Within GGA-PBEsol, In$_6$Ag$_3$Sr$_2$ in P-62m is found to have a mean atomic volume of 25.6 Å³ per atom.
Within r²SCAN, a CdMgSe$_2$(010) slab in Cm (d$_{slab}$ = 8.5 Å) is found to have an ionization energy of 6.31 eV.
Cd substituting for Hg in MgHgZnTe3 in Cm (1 in 6) was studied in WC, where its calculated largest gap near E$_F$ equals 0.950 eV and its calculated ε(lowest unoccupied) − ε(highest occupied) equals 0.950 eV.
Within r²SCAN, the (11-20) surface of ZrTiC2 in R-3m (8.0 Å film) is found to have a mean density of states in a window of roughly ±0.2 eV centred on E$_F$ of 0.372 states/eV per atom.
Al2MnWO8 in Cmmm was studied in HISS, where its total magnetic moment per atom equals 0.25 μB per atom.
Within optB88-vdW, a TiHfN$_2$(11-20) slab in P6$_3$/mmc (d$_{slab}$ = 6.1 Å) (remark: doubtful: it includes the strain energy of another functional's geometry) is found to have a γ$_{surf}$ of 2.88 J m⁻².
Within r²SCAN, a ZnBaGe$_3$(100) slab in I4mm (d$_{slab}$ = 9.4 Å) (remark: doubtful) is found to have a mean density of states in a window of roughly ±0.2 eV centred on E$_F$ of 0.379 states/eV per atom.
Ca substituting for Ba in BaTiBi3 in P63/mmc (1 in 6) was studied in HSE (remark: doubtful: it includes the strain energy of another functional's geometry), where its energy of substitution equals 1.17 eV.
Within r²SCAN, a Zn$_2$IrMg$_2$(001) slab in C2/c (d$_{slab}$ = 9.9 Å) is found to have a γ$_{surf}$ of 1.26 J m⁻².
Within TASK, a HfBa$_2$S$_2$Se$_2$(001) slab in I4/mmm (d$_{slab}$ = 16.2 Å) is found to have an electron affinity (EA) of 3.30 eV.
an In$_3$PAs$_2$(100) slab in Imm2 (d$_{slab}$ = 8.5 Å) was studied in LAK, where its electron affinity (EA) equals 3.84 eV.
A neutral V vacancy (next to 6 O) in MgV3O4F4 in Pm (24-atom cell) was studied in r²SCAN, where its mean radial displacement of the defect's first coordination shell (positive outward) equals 0.180 Å and its max. displacement of host atoms equals 0.248 Å.